Simulation summary

Compound, Symmetry, Case, Theory, Result
orthorhombic Ag5Al, Pmmn, "V_Ag× (site 2 of 3), 24-site supercell", DFT (LDA), density of states N(E) averaged over approximately E_F ± 0.4 eV 0.304 states/eV per atom
Rb2GeF6, P63mc, "Ba substituting for Rb (site 1 of 2), 1 in 8", AM05, net spin magnetization integrated over the cell 0.919 μ_B; largest local magnetic moment (spin contribution) 0.369 μ_B